Calculated properties

Q: What does LAK ΔSCF on r2SCAN geometries give for a Ga atom (neighbours O at 1.83, 1.83, 1.87 and 1.94 Å; nearest metal In at 3.20 Å) in a-InGaO (In:Ga = 2:1) (no defects, quench #7) (remark: not checked against measurements; a learned potential made the glass)?
A: The gallium 2p core-level binding energy minus its mean value in the film without defects is 0.06 eV.

Task: estimate the r2SCAN result for one impact of a neutral 75 eV Ar atom on (100)-oriented Si slab with a 2×1 reconstruction and every dimer atom singly terminated by Br (normal incidence, aimed 0.1 Å from the highest Si atom, on a line passing 0.77 Å from an Br 2.1 Å above the top and 0.10 Å from an Si at the top, slab at 0 K, at the moment of greatest force on the projectile) (remark: not checked against measurements; one trajectory, not a mean).
Answer: potential energy U, with U = 0 for the slab at rest and the projectile infinitely far away 35.13 eV